Computed values

1. tetragonal Fe$_5$Ga (space group P4/mmm, no. 123), with the lattice vectors of Fe$_5$Si: r2SCAN+rVV10 magnetic moment 2.07 μ_B/atom
2. trigonal FrAg$_3$S$_2$ (space group P$\bar{3}$m1, no. 164): HSE06 ΔE$_f$ -0.52 eV atom⁻¹
3. monoclinic K$_3$SiTe$_3$ (space group C2/m, no. 12): r²SCAN calculated band-gap energy 2.18 eV
4. Pb4SnSe5 (space group R-3m): r2SCAN+rVV10 (remark: doubtful: it includes the strain energy of another functional's geometry) ΔE$_f$ -0.64 eV atom⁻¹